Simulation summary

wurtzite AlN in P63mc, interstitial Pt, neutral | DFT-HSE06 | on-site force constant of Pt along the softest direction: 4.5 eV/Å² | on-site IFC of Pt (intermediate axis): 17.7 eV/Å² | on-site force constant of Pt along the stiffest direction: 46.3 eV/Å²